Computed values

crystal; symmetry; case; functional; remark; result
NbGe₂Sb; P3m1; -; r²SCAN+rVV10; doubtful: it includes the strain energy of another functional's geometry; energy of formation 0.28 eV per atom
Mo-Cu compound Mo₆Cu₇; R3̄m; (0001) biaxial strain, ε = +1%; EAM (force field); -; volume 14.2 Å³ per atom